Calculated properties

When Co2Mn3O8 (space group Pmn21) is calculated with r²SCAN+U, the free path beyond which half of the heat is carried at 300 K by the Boltzmann equation in r2SCAN+U is 80.3 nm, the share of the heat-carrying phonons' scattering that is by four-phonon collisions at 300 K by the Boltzmann equation in r2SCAN+U is 3.8 % and the rise in the lattice thermal conductivity in r2SCAN+U at 300 K with one isotope of each element is 0.3 %.
We ran derived from AMSET without the carriers' screening of phonons (r²SCAN's bands fitted to HSE06's, with spin-orbit coupling), and from the phonons' Boltzmann equation (r²SCAN+rVV10) on 1T-SnSe2 (space group P-3m1) and found that its peak figure of merit with electrons at 900 K for the lattice scaled from 300 K is 0.765.